DFT results

compound, system, functional, remark, "permeation barrier (highest point on the lowest-barrier path through the glass, relative to the free gas) [eV]", "diffusion barrier (highest point on the lowest-barrier path through the glass, relative to the lowest-energy site) [eV]"
normal-density amorphous SiO2 generated by bond switching, "one CH4 molecule, in the ring of 7 Si and 7 O forming one cell's limiting constriction, whose centre lies 2.29 Å from the nearest atom of the undistorted network, shortest contact 2.18 Å for H···O", PBE0-D3(BJ) on r2SCAN+rVV10 geometries, not checked against measurements; the glass is a bond-switching model, 1.29, 1.63